Calculated properties

Crystal & Symmetry & Functional & Formation energy per atom [eV/atom] & experiment \\
\hline
NaTiCl4 & Fmmm, #69 & DFT (r2SCAN) & -1.93 & - \\
Rb2CoPtCl6 & P4/mmm & r²SCAN+U+rVV10 & -1.34 & - \\
Sr(OH)2 (strontium dihydroxide) & Cmc2_1, #36 & r²SCAN+rVV10 & -1.94 & Sr(OH)2 (Pnma): formation enthalpy -1.989 eV/atom (298 K) \\
olivine-type disodium tetrafluoroberyllate & - & r²SCAN+rVV10 & -3.29 & - \\